| Compound | Symmetry | Case | Functional | Remark | Result |
|---|---|---|---|---|---|
| Ru(CH$_2$CHCH) on the (0001) surface of ruthenium | - | - | RPBE//rev-vdW-DF2 | the same calculation in rev-vdW-DF2 missed its lab check | reaction energy of formation from solid ruthenium, gaseous CH$_4$ and gaseous H$_2$ 4.48 eV |
| Ti(N(CH3)2)2(HCl)(NH)Cl adsorbed on N/Ti-terminated TiN(100) | - | - | rev-vdW-DF2 | this method missed its lab check | formation energy relative to Ti(s), CH$_4$(g), NH$_3$(g), HCl(g) and H$_2$(g) -2.63 eV |
| CH3N adsorbed on Si-terminated C54-TiSi2(111) | - | - | rev-vdW-DF2 | this method missed its lab check | formation energy w.r.t. CH$_4$(g) + NH$_3$(g) + H$_2$(g) 0.28 eV |
| H adatom on the Ir(111) surface with an initial CH$_3$C areal density of 5.8 nm⁻² | - | slab area 1.03 × 10⁻¹⁴ cm² per cell | RPBE//rev-vdW-DF2 | the same calculation in rev-vdW-DF2 missed its lab check on clean surfaces | formation energy with H$_2$(g) as the reference state -0.19 eV; ΔE$_{ads}$ relative to the clean surface (positive = weaker adsorption) 0.18 eV |
| Si-terminated MoSi$_2$(10-11) slab (hexagonal bulk structure) with CH$_3$C(CH)CH$_2$ adsorbed | - | - | rev-vdW-DF2 | this method missed its lab check | formation energy (reference species: CH$_4$(g), H$_2$(g)) 2.74 eV |
| Cl on O's site in amorphous In-Ga-Zn oxide (In:Ga:Zn = 1:1:2) | - | at an O site originally bonded to Ga at 1.90 Å, Zn at 2.08 Å, In at 2.09 Å, Zn at 2.25 Å, Fermi level at the conduction band minimum, against ½Cl2 and ½O2 | HSE06 (relaxed in HSE06) | a learned potential made the glass; not checked against measurements; one site in one model | formation energy in charge state +1 1.66 eV |
| one H atom captured in an O vacancy in a-InGaZnO_x (In:Ga:Zn = 1:4:1) | - | mean over sites, Fermi level at the conduction band minimum, against ½O$_2$ and ½H$_2$ | HISS | a learned potential made the glass; not checked against measurements; some of its traps are shallow in r2SCAN, and may ionise in a larger cell | formation energy in charge state -1 4.68 eV |
| substitutional Cl on the O site in amorphous In-Zn-O (In:Zn = 5:1) | - | mean over sites, Fermi level at the conduction band minimum, against ½Cl$_2$ and ½O$_2$ | DD-PBE0 | a learned potential made the glass; not checked against measurements; the sites that gave a value needn't be typical; some sites trap no further electrons; some of its traps are shallow in r2SCAN, and may ionise in a larger cell | formation energy in charge state -1 3.56 eV |
| Ni(NO) on Al/Ni-terminated NiAl(110) | - | - | RPBE//rev-vdW-DF2 | the same calculation in rev-vdW-DF2 missed its lab check | formation energy (reference phases: Ni(s), NH$_3$(g), H$_2$O(g), H$_2$(g)) 2.95 eV |
| amorphous indium gallium zinc oxide (In:Ga:Zn = 3:1:2 in atomic ratio) with interstitial oxygen | - | E$_F$ = E$_{CBM}$, μ_O = ½E(O$_2$), peroxide site, bond lengths at q = 0: O(1)–Ga 1.89 Å, O(1)–In 2.25 Å, O(2)–In 2.29 and 2.31 Å | HISS | a learned potential made the glass; not checked against measurements, and a related check on crystals missed; a single hole may be bound too weakly; one site in one model; a lower form of another sort isn't counted | formation energy in charge state -1 0.36 eV |
| Al(CH$_3$)$_3$I on Al-terminated γ-TiAl(110) | - | - | RPBE//rev-vdW-DF2 | the same calculation in rev-vdW-DF2 missed its lab check | formation energy (reference phases: Al(s), CH$_4$(g), HI(g), H$_2$(g)) 0.88 eV |
| V_O filled by two H in amorphous In-Ga-Zn-O, In:Ga:Zn = 3:1:1 | - | mean over sites, Fermi level at the conduction band minimum, against ½O$_2$ and ½H$_2$ | HSE | a learned potential made the glass; not checked against measurements | formation energy in charge state +2 2.07 eV; formation energy in charge state 0 3.76 eV |
| O vacancy near the amorphous HfO$_2$/amorphous InGaZnO$_4$ interface | - | with the Fermi level at the a-InGaZnO$_4$ VBM and O$_2$ molecules as reference state, 1.4 Å into a-InGaZnO$_4$ from interface 1, bonds to 1 gallium and 2 zinc | HISS | one site in one model; includes a wider rearrangement of the stack; the carrier is trapped on other atoms nearby; not converged with the cell's size; not checked against measurements | defect formation energy in charge state +1 -1.59 eV; defect formation energy in charge state 0 1.59 eV |
| cyclo[CH2CH2CHCHCH] adsorbed on Co/Si-terminated CoSi2(110) | - | - | rev-vdW-DF2 | this method missed its lab check | formation energy (reference species: CH$_4$(g), H$_2$(g)) 4.21 eV |
| CH3C adsorbed on Si-terminated PtSi(011) (axes b < a < c) | - | - | r2SCAN+rVV10//rev-vdW-DF2 | the same calculation in rev-vdW-DF2 missed its lab check; the surface itself rearranges | formation energy (reference species: CH$_4$(g), H$_2$(g)) 2.55 eV |
| RhCl on Cl-precovered Rh(211) (3.7 Cl/nm²) | - | slab area 1.07 × 10⁻¹⁴ cm² per cell | rev-vdW-DF2 | this method missed its lab check on clean surfaces | reaction energy of formation from solid rhodium, gaseous HCl and gaseous H$_2$ -0.80 eV; ΔE$_{ads}$ relative to the clean surface (positive = weaker adsorption) 0.37 eV |
| SiCl2CH3 adsorbed on Mo(110) | - | - | r2SCAN+rVV10//rev-vdW-DF2 | the same calculation in rev-vdW-DF2 missed its lab check; some starts fell apart, so it may be short-lived | E$_{form}$ using CH$_4$, SiH$_4$, HCl and H$_2$ gases as references -3.69 eV |
| Al(CH$_3$)F on Al/Rh-terminated RhAl(110) | - | - | RPBE//rev-vdW-DF2 | the same calculation in rev-vdW-DF2 missed its lab check | formation energy (reference phases: Al(s), CH$_4$(g), HF(g), H$_2$(g)) -1.84 eV |
| NbN | P-6m2 | neutral vacant N site (VN) | PBEsol on r2SCAN geometries | not checked against measurements | defect formation energy with N$_2$ as the reference 4.64 eV |
| interstitial H near the interface of SiO2 on the polar faces of 4H-SiC (model 3) | - | 5.0 Å into the 4H-SiC from interface 1, the Si face, (0001), of 4H-SiC against SiO2, bonded to 1 C + 1 Si at charge +1, bonded to 4 Si at charge -1, Fermi level at the VBM of 4H-SiC, against H2 molecules | HISS | one site in one model; its depth differs with its charge; not checked against measurements | defect formation energy in charge state -1 4.63 eV |
| substitutional F on the O site in amorphous In-Zn-O (In:Zn = 1:1) | - | O position with first-shell Zn at 1.86, 1.88 Å and In at 2.07 Å in the undefected host, E$_F$ at the CB minimum, (1/2)F$_2$ and (1/2)O$_2$ as energy references | r²SCAN | a learned potential made the glass; not checked against measurements; one site in one model; in a larger cell the conduction band may take its electrons | formation energy in charge state -1 0.51 eV |
| O_i near the a-SiO$_2$/a-InGaZnO$_4$ interface | - | 0.4 Å into the amorphous InGaZnO4 from interface 2, bonded to 1 O + 1 Si at charge +1, bonded to 1 Si + 1 Zn at charge -2, Fermi level at the VBM of amorphous InGaZnO4, against O2 molecules | HISS | one site in one model; the defect moves or rebonds away from this site; not checked against measurements | defect formation energy in charge state 0 1.08 eV; defect formation energy in charge state -1 3.71 eV |
| fluorine-on-oxygen substitutional defect in InGaZnO$_4$ (amorphous, 3 K/ps cooling) | - | E$_F$ at CBM, vs. ½F$_2$ and ½O$_2$, original O-site coordination: 1 Ga (1.84 Å) + 2 In (2.06, 2.12 Å) | HSE06 (relaxed in HSE06) | a learned potential made the glass; not checked against measurements; one site in one model | formation energy in charge state +1 -0.55 eV; formation energy in charge state -1 1.00 eV |
| Sc(CH3CH(CH2)CH3)Cp2 adsorbed on Al/Sc-terminated Al3Sc(111) | - | - | r2SCAN+rVV10//rev-vdW-DF2 | the same calculation in rev-vdW-DF2 missed its lab check; a pose with a barely broken bond is lower; some starts fell apart, so it may be short-lived | reaction energy of formation from solid scandium, gaseous CH$_4$ and gaseous H$_2$ 12.22 eV |
| O vacancy near the amorphous Al$_2$O$_3$/amorphous SiO$_2$ interface | - | 2.1 Å into the amorphous Al$_2$O$_3$ from interface 2, site bonded to 3 Al, E$_F$ at the VBM of amorphous Al$_2$O$_3$, vs. O$_2$ molecules | HISS | one site in one model; includes a wider rearrangement of the stack; not converged with the cell's size; a lower structure may be missing; not checked against measurements | defect formation energy in charge state +2 -1.78 eV |
| Ni(CH3C(O)CHC(CH2)O)(acac) adsorbed on Si-terminated NiSi2(111) | - | acac: acetylacetonate | r2SCAN+rVV10//rev-vdW-DF2 | the same calculation in rev-vdW-DF2 missed its lab check; some starts fell apart, so it may be short-lived | formation energy (reference phases: Ni(s), CH$_4$(g), H$_2$O(g), H$_2$(g)) 9.62 eV |
| substitutional Cl at the O site in a-InGaZnO with In:Ga:Zn = 2:2:1 | - | E$_F$ at CBM, vs. ½Cl$_2$ and ½O$_2$, original O-site coordination: 1 Ga (1.86 Å) + 2 In (2.09, 2.23 Å) | r²SCAN | a learned potential made the glass; not checked against measurements; one site in one model | formation energy in charge state +1 0.75 eV |
| CH$_2$CC on Al/Co-terminated CoAl(110) | - | - | rev-vdW-DF2 | this method missed its lab check | formation energy (reference species: CH$_4$(g), H$_2$(g)) 3.62 eV |
| SiCl$_2$CH$_2$CHCH$_2$ adsorbed on RhSi(011) (MnP type, b < a < c setting) with Si termination | - | - | optB88-vdW//rev-vdW-DF2 | the same calculation in rev-vdW-DF2 missed its lab check; some starts fell apart, so it may be short-lived | E$_{form}$ using CH$_4$, SiH$_4$, HCl and H$_2$ gases as references -0.62 eV |
| Hf(NH$_3$)F on Hf/N-terminated HfN(100) | - | - | RPBE//rev-vdW-DF2 | the same calculation in rev-vdW-DF2 missed its lab check; the program warned about an electronic state | formation energy (reference phases: Hf(s), HF(g), NH$_3$(g), H$_2$(g)) -1.11 eV |
| Ta(HBr)NBr4 adsorbed on N-terminated ε-TaN(10-11) | - | - | rev-vdW-DF2 | this method missed its lab check | formation energy (reference phases: Ta(s), HBr(g), NH$_3$(g), H$_2$(g)) -7.51 eV |
| substitutional F on the O site in amorphous In-Ga-O (In:Ga = 1:5) | - | O site originally coordinated by three Ga at 1.87, 1.91 and 1.92 Å, Fermi level at the CBM, relative to ½F$_2$ and ½O$_2$ | r²SCAN | a learned potential made the glass; not checked against measurements; one site in one model; in a larger cell the conduction band may take its electrons; includes a lasting rearrangement of the glass | formation energy in charge state -1 1.25 eV |